Calculated properties

Q: What does HSE06 give for hexagonal In₃RhIrTi₃ (P-6, no. 174)?
A: The formation energy from the elements is -0.64 eV/atom.